At the PBEsol ΔSCF on r²SCAN+rVV10 geometries level, a surface Zn atom (bonded to 2 O and 2 F, and to F of the adsorbate; 2.7 Å below the adsorbate-free surface's top heavy atom) beside reacted XeF2 (split into FXe (on O) and F (on Zn)) on fluorinated ZnO(10-10) surface of wurtzite, 11.9 F per nm² (adsorbed at an areal density of 0.75/nm²) (remark: its lab check passed, but had no case like this; the surface is metastable, as it has a lower form; other products may be lower) shows a Zn 2p3/2 chemical shift referenced to the substrate's own Zn 2p3/2 line of 0.58 eV.